Al<sub>2</sub>Sc<sub>5</sub>Sb<sub>7</sub> [C2/m] by SevenNet-l3i5 (machine-learned potential) (remark: without LO-TO splitting) -> highest zone-center phonon 194 cm-1
CdLiC<sub>12</sub> [P6/mmm] by PET-OMAD-S (machine-learned potential) (remark: without LO-TO splitting) -> highest zone-center phonon 1479 cm-1